1. sulfur trioxide (space group P2_1/c), Cu at the S position (Cu_S), 12.5% Cu: r²SCAN+rVV10 net spin moment of the cell 3 μB, largest spin moment on one atom 1.134 μB
2. germanium disulfide (space group P4_2/nmc), Ru at the Ge position (Ru_Ge), 1 in 8: mBEEF net spin moment of the cell 2 μB, largest spin moment on one atom 0.976 μB